DFT results

We ran r2SCAN on interstitial S at the Lomer edge dislocation in Si [Fd-3m] (Burgers vector 1/2⟨110⟩, line along ⟨110⟩, glide plane (001), core structure: 5/7 ring, one defect per 15.4 Å of line) (remark: this method missed its lab check; the crystal between the cell's cores is strongly sheared) and found that its binding energy to the dislocation (positive if they attract, charge 0) is 2.86 eV. We ran PBEsol on Ar solute substituting for Cu at the edge dislocation with Burgers vector 1/2⟨110⟩ in Cu [#225] (Burgers vector 1/2⟨110⟩, line along ⟨112⟩, glide plane (111), one defect per 8.7 Å of line) (remark: the same calculation in r2SCAN missed its lab check) and found that its binding energy to the dislocation (positive if they attract) is 0.79 eV. When As on C's site at the Lomer edge dislocation in C [Fd-3m] (Burgers vector 1/2⟨110⟩, line along ⟨110⟩, glide plane (001), core structure: 5/7 ring, one defect per 10.1 Å of line) is calculated with r2SCAN (remark: this method missed its lab check in Si; the crystal between the cell's cores is strongly sheared), the binding energy to the dislocation (positive if they attract, charge +1) is 4.98 eV and the binding energy to the dislocation (positive if they attract, charge 0) is 7.00 eV. We ran HSE06 on r2SCAN geometries on C_Ga at the perfect screw dislocation in GaAs [#216] (Burgers vector 1/2⟨110⟩, line along ⟨110⟩, core structure: glide set, reconstructed with a double period, one defect per 16.0 Å of line) (remark: the same calculation in r2SCAN missed its lab check in Si) and found that its binding energy to the dislocation (positive if they attract, Fermi level 0.17 eV above the valence band) is 1.08 eV and its binding energy to the dislocation (positive if they attract, Fermi level 1.16 eV above the valence band) is 1.96 eV. When Ge-site B impurity at the 90-degree Shockley partial dislocation in Ge [#227] (Burgers vector 1/6⟨112⟩, line along ⟨110⟩, glide plane (111), core structure: glide set, with the double-period reconstruction, one defect per 16.1 Å of line) is calculated with HSE06 on r2SCAN geometries (remark: the same calculation in r2SCAN missed its lab check in Si; an electronic state is unsure), the binding energy to the dislocation (positive if they attract, Fermi level 0.04 eV above the valence band) is 0.38 eV and the binding energy to the dislocation (positive if they attract, Fermi level 0.61 eV above the valence band) is 0.38 eV. We ran RPBE on PBEsol geometries on the Mo vacancy at the 1/2⟨111⟩ 71° mixed dislocation in Mo [#229] (Burgers vector 1/2⟨111⟩, line along ⟨111⟩, glide plane (110), one defect per 8.1 Å of line) (remark: the same calculation in r2SCAN missed its lab check in other metals) and found that its binding energy to the dislocation (positive if they attract) is 1.86 eV. We ran r2SCAN on PBEsol geometries on substitutional Si on the Ta site at the 1/2⟨111⟩ screw dislocation in Ta [#229] (Burgers vector 1/2⟨111⟩, line along ⟨111⟩, one defect per 8.5 Å of line) (remark: this method missed its lab check) and found that its binding energy to the dislocation (positive if they attract) is 0.52 eV. We ran PBEsol on Ge solute substituting for Ir at the edge dislocation with Burgers vector 1/2⟨110⟩ in Ir [#225] (Burgers vector 1/2⟨110⟩, line along ⟨112⟩, glide plane (111), one defect per 9.4 Å of line) (remark: the same calculation in r2SCAN missed its lab check in other metals) and found that its binding energy to the dislocation (positive if they attract) is 0.92 eV. When Cu solute substituting for Rh at the edge dislocation with Burgers vector 1/2⟨110⟩ in Rh [#225] (Burgers vector 1/2⟨110⟩, line along ⟨112⟩, glide plane (111), one defect per 9.3 Å of line) is calculated with RPBE on PBEsol geometries (remark: the same calculation in r2SCAN missed its lab check in other metals), the binding energy to the dislocation (positive if they attract) is 0.29 eV. When In solute substituting for W at the edge dislocation with Burgers vector 1/2⟨111⟩ in W [#229] (Burgers vector 1/2⟨111⟩, line along ⟨112⟩, glide plane (110), one defect per 7.7 Å of line) is calculated with PBEsol (remark: the same calculation in r2SCAN missed its lab check), the binding energy to the dislocation (positive if they attract) is 1.50 eV. We ran r2SCAN on interstitial nickel at the basal 30° Shockley partial with an carbon core in SiC [#186] (4H polytype, Burgers vector 1/3⟨1-100⟩, line along ⟨11-20⟩, glide plane (0001), core structure: glide set, with its core atoms paired along the line, one defect per 12.3 Å of line) (remark: this method missed its lab check in Si; the core shifts or is rebuilt, so it depends on the defects' spacing) and found that its binding energy to the dislocation (positive if they attract, Fermi level 0.44 eV above the valence band) is 1.90 eV and its binding energy to the dislocation (positive if they attract, Fermi level 1.85 eV above the valence band) is 1.96 eV. We ran RPBE on PBEsol geometries on Zn solute substituting for Pt at the 60° dislocation with Burgers vector 1/2⟨110⟩ in Pt [#225] (Burgers vector 1/2⟨110⟩, line along ⟨110⟩, glide plane (111), one defect per 8.3 Å of line) (remark: the same calculation in r2SCAN missed its lab check in other metals; only the best place tried, as it's hardly bound or is repelled) and found that its binding energy to the dislocation (positive if they attract) is -0.01 eV. We ran PBEsol on Ge solute substituting for Al at the edge dislocation with Burgers vector 1/2⟨110⟩ in Al [#225] (Burgers vector 1/2⟨110⟩, line along ⟨112⟩, glide plane (111), one defect per 9.8 Å of line) (remark: the same calculation in r2SCAN missed its lab check) and found that its binding energy to the dislocation (positive if they attract) is 0.13 eV. We ran dielectric-dependent r2SCAN hybrid on r2SCAN geometries on H_N at an (a+c)-type threading mixed dislocation in GaN [#186] (Burgers vector 1/3⟨11-23⟩, line along [0001], glide plane (1-100), lowest core structure found, one defect per 10.4 Å of line) (remark: the same calculation in r2SCAN missed its lab check in Si; may not be converged with the cell's size) and found that its binding energy to the dislocation (positive if they attract, charge +2) is 3.11 eV. We ran PBEsol on Ga substituting for Ru at the basal ⟨a⟩ edge dislocation in Ru [#194] (Burgers vector 1/3⟨11-20⟩, line along ⟨1-100⟩, glide plane (0001), one defect per 9.3 Å of line) (remark: the same calculation in r2SCAN missed its lab check in other metals) and found that its binding energy to the dislocation (positive if they attract) is 1.28 eV. We ran RPBE on PBEsol geometries on Ag solute substituting for Pd at the edge dislocation with Burgers vector 1/2⟨110⟩ in Pd [#225] (Burgers vector 1/2⟨110⟩, line along ⟨112⟩, glide plane (111), one defect per 9.5 Å of line) (remark: the same calculation in r2SCAN missed its lab check) and found that its binding energy to the dislocation (positive if they attract) is 0.13 eV.